{"formula": "SrGdMnGeO6", "sg": "P21", "xc": "r2SCAN+U", "compression modulus [GPa]": 161}